Calculations on InGeSe3 (R-3) with r²SCAN+rVV10 yield a magnetic moment of 0.0 μB per atom.
With DFT (r2SCAN), we obtain for the rubidium zinc arsenide Rb2Zn5As4 (Cmcm) a shear modulus of 32 GPa and a Young's modulus of 79 GPa.